Computed values

With r²SCAN, we obtain for CaPt2Sn (P4/mmm) a ρλ figure of merit for basal-plane transport of 12.61 10⁻¹⁶ Ω m² and a c-axis resistivity–mean free path product of 8.549 10⁻¹⁶ Ω m². With PET-OMat-S (machine-learned potential), we obtain for Ti2Ru3 (I4/mmm) a volume per atom of 14.6 Å³/atom. Calculations on VNbCSn (#164) with GGA-PBEsol yield a C33 of 274.6 GPa, a C44 of 95.90 GPa, a Poisson's ratio from the Hill-averaged bulk and shear moduli of 0.278, a speed of sound (longitudinal, polycrystalline) of 5.981 km/s, a transverse sound velocity vt of the polycrystalline aggregate of 3.319 km/s and a θD from elastic constants of 452.3 K. With GGA-PBEsol, we obtain for BaSrPt (I4mm) a wavenumber of the lowest-lying optical phonon at the Brillouin zone centre (negative if imaginary) of 47.25 cm-1, a basal-plane resistivity due to electron-phonon scattering at 300 K of 59.85 uOhm cm, an e-ph resistivity at 300 K (I ∥ c) of 50.78 uOhm cm, a λ of 0.378 and an electronic mean free path ℓ at 300 K of 7.142 nm. With rev-vdW-DF2, we obtain for TaIrAl (Imma) (remark: doubtful: it includes the strain energy of another functional's geometry) a ΔHf of -0.58 eV per atom. With GGA-PBEsol, we obtain for LiMgGaO₃ (#44) a low-frequency dielectric constant of 14.8. With GGA-PBEsol, we obtain for WSiGe (P3212) a ΔHf of -0.13 eV per atom. With GGA-PBEsol, we obtain for Sr2AgAuO4 (C2/m) a transverse sound velocity vt of the polycrystalline aggregate of 2.188 km/s and a θD from elastic constants of 294.0 K. With rMS-RPBEl, we obtain for ScCoFeGe2 (I-4m2) (-2.25% biaxial strain in the (001) plane) a volume per atom of 14.4 Å³/atom. With TPSSh, we obtain for CdO (#216) (at 9 GPa) a theoretical Eg of 0.44 eV. Measurements on CdO (Fm-3m) at ambient pressure find an optical gap of 2.3 eV (direct). Calculations on Rb₄Pd₂As₃P (#6) with HSE (remark: doubtful: it includes the strain energy of another functional's geometry) yield a formation energy referenced to the Cmcm phases of Rb₂PdP₂ and Rb₂PdAs₂ of 3.495 meV atom⁻¹. With revTPSS, we obtain for 2H delafossite CuAlO₂ (remark: doubtful: it includes the strain energy of another functional's geometry) a ΔHf of -2.06 eV per atom.